Calculated properties

[vdW-DF2] In2Co2Y3La (Cm) (remark: doubtful: it includes the strain energy of another functional's geometry): E_mix (ref. La2CoIn and Y2CoIn, both Cmcm) = 15.14 meV atom⁻¹